Computed values

- intermetallic TaMo5 (Cmmm, orthorhombic): r²SCAN g(EF) 0.46 per eV per atom
- Y2Ni4CuSb3 (P-4m2): r²SCAN g(EF) 0.51 per eV per atom
- intermetallic ScNi4Cu2 (I4/mmm, tetragonal): r²SCAN g(EF) 0.60 per eV per atom
- intermetallic Hf5Ti (Imm2, orthorhombic): r²SCAN g(EF) 0.70 per eV per atom
- Sr2Y2Sn2S (strontium yttrium tin sulfide) (I4/mmm, tetragonal): r²SCAN g(EF) 0.18 per eV per atom
- Sc2PtSi (scandium platinum silicide) (Amm2, orthorhombic): r²SCAN g(EF) 0.45 per eV per atom
- intermetallic Cu2AgZn (Cmcm, orthorhombic): r²SCAN g(EF) 0.25 per eV per atom
- Ti2ZnC (titanium zinc carbide) (R-3m, rhombohedral): r²SCAN g(EF) 0.54 per eV per atom
- Ti2FeAl2 (I41/amd): r²SCAN g(EF) 0.20 per eV per atom
- intermetallic Hf2Ta3Ir (P6_3/mmc, hexagonal): r²SCAN g(EF) 0.54 per eV per atom
- intermetallic SrTa2Ir2 (I4/mmm, tetragonal): r²SCAN g(EF) 0.56 per eV per atom
- intermetallic RhPt3Ga (Cmcm, orthorhombic): r²SCAN g(EF) 0.80 per eV per atom